Calculations on tetragonal CdLuZnZr in I4/mmm with HSE06 yield an electronic density of states near the Fermi level (within about 0.2 eV) of 0.620 states/eV per atom.
With LDA, we obtain for HfCuGe in P63/mmc an electronic density of states near the Fermi level (within about 0.2 eV) of 0.360 states/eV per atom.